When Ni on free-standing graphene with an O_4 divacancy (O substituting rim carbons) (at its adsorption site) is calculated with r2SCAN+rVV10 (remark: the spin state depends on the k-mesh), the Hirshfeld moment on Ni is 0.91 μ_B and the N↑ − N↓ is 1 μ_B.
When single Ni atom on free-standing ML 1H-MoS2 with one empty S column (activated state for permeation through the membrane) is calculated with r2SCAN+rVV10 (remark: the spin state depends on the k-mesh; the top is a crossing of two electronic states), the Hirshfeld moment on Ni is 0.30 μ_B and the N↑ − N↓ is 0 μ_B.